Simulation summary

bare Ru(0001) versus amorphous SiO2 with 4.1 OH per nm², initial uptake of (1,3-cyclohexadiene)(p-cymene)ruthenium after the inhibitor aniline (100 Pa; a layer with a one-molecule gap in each cell wherever it stays), precursor at 10 Pa by transition-state theory on optB88-vdW//r²SCAN+rVV10 (no better than guessing on published processes) (remark: r2SCAN+rVV10 missed its lab check on sticking probabilities; first steps on ideal surfaces, not a film's selectivity; one patch of a glass that a learned potential made; the limits are for a further step that takes 1 s or no time; the slab has a lower form; this approach missed its lab check on selectivity; uptake on Ru(0001) may be too high; uptake on SiO2 may be too low) => lower bound on the uptake rate on Ru(0001) relative to that on SiO2 at 150 °C, as log10 0.0, lower bound on the uptake rate on Ru(0001) relative to that on SiO2 at 250 °C, as log10 0.0, lower bound on the uptake rate on Ru(0001) relative to that on SiO2 at 350 °C, as log10 0.4, upper end of the range of log10(rate on Ru(0001) / rate on SiO2) for uptake at 150 °C 4.1, upper end of the range of log10(rate on Ru(0001) / rate on SiO2) for uptake at 250 °C 7.2, upper end of the range of log10(rate on Ru(0001) / rate on SiO2) for uptake at 350 °C 8.7